DFT results

Crystal & Space group & Functional & Elastic tensor component C$_{44}$ [GPa] & ν$_H$ \\
\hline
Zr5Ir4Co & P4/mmm & SevenNet-l3i5 (machine-learned potential) & 27.31 & 0.445 \\